DFT results

LiNbB4 (P6/mmm)
functional: r²SCAN
shear modulus: 121 GPa
Young's modulus: 287 GPa

NiBeSi (Pnma, No. 62), spin-restricted
functional: r²SCAN
shear modulus: 99 GPa
Young's modulus: 252 GPa

KRh2Te2 (I4/mmm), no spin
functional: r²SCAN
shear modulus: 13 GPa
Young's modulus: 36 GPa

Re2O5(OH) (Amm2, No. 38)
functional: r²SCAN
shear modulus: 107.5 GPa
Young's modulus: 258 GPa

YCo3OsB4 (Pc, No. 7), spin-restricted
functional: r²SCAN
shear modulus: 116 GPa
Young's modulus: 298 GPa

Ta2FePtSn2 (R3m, No. 160)
functional: r²SCAN
shear modulus: 81 GPa
Young's modulus: 212 GPa

LuAuBe (P6_3/mmc, No. 194)
functional: r²SCAN
shear modulus: 31 GPa
Young's modulus: 85 GPa

ThIrIn (Pnma, No. 62)
functional: r²SCAN
shear modulus: 39 GPa
Young's modulus: 107 GPa

YMgPt2 (Fm-3m, No. 225)
functional: r²SCAN
shear modulus: 22 GPa
Young's modulus: 63 GPa

ScHfB4 (P6/mmm, No. 191)
functional: r²SCAN
shear modulus: 231 GPa
Young's modulus: 516 GPa

Rb2Be4SiAs2 (P2/m)
functional: r2SCAN+rVV10
shear modulus: 11 GPa
Young's modulus: 29 GPa

LuF3 (P6_3/m, No. 176)
functional: r²SCAN
shear modulus: 43 GPa
Young's modulus: 112 GPa

HfGeO4 (I4_1/a, No. 88)
functional: GGA-PBE
shear modulus: 89.5 GPa
Young's modulus: 235 GPa

MoBeB (Cmcm, No. 63)
functional: r²SCAN
shear modulus: 108 GPa
Young's modulus: 278 GPa

Y2NiAu (Amm2), no spin
functional: r²SCAN
shear modulus: 26.5 GPa
Young's modulus: 72.2 GPa

Nd3Pt3Bi4 (I-43d)
functional: r²SCAN
shear modulus: 21 GPa
Young's modulus: 58 GPa

KPd2P (P4/nmm, No. 129)
functional: r²SCAN
shear modulus: 20 GPa
Young's modulus: 50 GPa

alpha-AlF3 (R-3c, No. 167)
functional: r²SCAN
shear modulus: 69.1 GPa
Young's modulus: 137 GPa

Pd4InSb12 (Im-3, No. 204)
functional: r²SCAN
shear modulus: 25 GPa
Young's modulus: 67 GPa

CuMn2O5(OH) (Pmn2_1, No. 31)
functional: r2SCAN+rVV10
shear modulus: 127 GPa
Young's modulus: 316 GPa

PdInGa (P4/nmm, No. 129)
functional: r²SCAN
shear modulus: 17 GPa
Young's modulus: 48 GPa

SrBCBr (Cmce, No. 64)
functional: r²SCAN
shear modulus: 32 GPa
Young's modulus: 78 GPa

NbGa5 (I4/mmm, No. 139)
functional: GGA-PBE
shear modulus: 56 GPa
Young's modulus: 141 GPa

LaAlSi (I4_1md, No. 109)
functional: GGA-PBE
shear modulus: 56 GPa
Young's modulus: 136 GPa

ZrTi3Be3Si3 (Amm2, No. 38)
functional: r²SCAN
shear modulus: 96 GPa
Young's modulus: 235 GPa

rock-salt TlBr
functional: r2SCAN+rVV10
shear modulus: 7 GPa
Young's modulus: 18 GPa
observed: TlBr (CsCl type, Pm-3m): shear modulus 8.96 GPa (single crystal, 298 K, Hill average of single-crystal constants, ultrasonic pulse); TlBr (Pm-3m): Young's modulus 24 GPa

BaLaCuTe3 (Cmcm, No. 63)
functional: r2SCAN+rVV10
shear modulus: 13 GPa
Young's modulus: 35 GPa

vysotskite (PdS) (P4_2/m, No. 84)
functional: r²SCAN
shear modulus: 36 GPa
Young's modulus: 98 GPa

NaGa2H7 (R-3, No. 148)
functional: r²SCAN
shear modulus: 4 GPa
Young's modulus: 11 GPa

MoSi3N4F4 (P-3, No. 147)
functional: r2SCAN+rVV10
shear modulus: 37 GPa
Young's modulus: 93 GPa

Lu2Au2Cd (P4/mbm, No. 127), spin-restricted
functional: r²SCAN
shear modulus: 30 GPa
Young's modulus: 80 GPa

IrO3 (R-3c, No. 167)
functional: r²SCAN
shear modulus: 103 GPa
Young's modulus: 244 GPa